Calculated properties

Q: What does optB88-vdW//rev-vdW-DF2 give for (CH₃)₃CNH₂* decomposition to CH₃C(CH₂)(CH₃)NH₂* + H* over Rh(111) in the presence of coadsorbed ethylcyclopentadienyl (EtCp) at 1.9 nm⁻² (1.57 nm² cell) (remark: the same calculation in rev-vdW-DF2 missed its lab check on clean surfaces' barriers; the clean surface's cell may differ in width)?
A: The change in apparent activation energy relative to the clean surface, both measured from the gas phase is 0.41 eV.

Q: What does RPBE//rev-vdW-DF2 give for the reaction HCHO* → HCO* + H* on Ru(0001) precovered with 1.3 hfac per nm² (1.59 nm² cell, hfac: hexafluoroacetylacetonate) (remark: the clean surface's cell may differ in width)?
A: The change in apparent activation energy relative to the clean surface, both measured from the gas phase is -0.01 eV.